| Crystal | Case | Functional | Remark | log₁₀(r$_A$/r$_B$) with A = nitrided Si and B = SiO$_2$ at 150 °C | log₁₀(r$_A$/r$_B$) with A = nitrided Si and B = SiO$_2$ at 250 °C | log₁₀(r$_A$/r$_B$) with A = nitrided Si and B = SiO$_2$ at 350 °C |
|---|---|---|---|---|---|---|
| Si(100)-(2×1), with one NH2 and one H on each dimer, and every NH2 on the same side of the row versus amorphous SiO2 with 4.1 OH per nm² | initial uptake of bis(cyclopentadienyl)ruthenium with no inhibitor, precursor at 10 Pa | transition-state theory on rev-vdW-DF2//r2SCAN+rVV10 (no better than guessing on published processes) | this method missed its lab check on sticking probabilities; first steps on ideal surfaces, not a film's selectivity; one patch of a glass that a learned potential made; the slab has a lower form; this approach missed its lab check on selectivity; uptake on nitrided Si may be too high | -3.5 | -3.5 | -3.5 |